Calculated properties

Crystal	Space group	Functional	Result
K3MoO4	Pmn21	hybrid DFT (HSE06)	theoretical band gap 1.52 eV
Sr$_2$AgSn$_2$	C2/m	DFT (r2SCAN)	average interband ε₂ between 800 and 2500 nm 10